DFT results

formula & symmetry & functional & lowest zone-centre optic mode frequency (negative when imaginary) [cm^-1] \\
\hline
trigonal LaSc$_2$NC$_2$ & P$\bar{3}$m1 & r2SCAN meta-GGA & 118.6 \\
LaCuAl3 & I4mm & PET-OMat-S (machine-learned potential) & 99.82 \\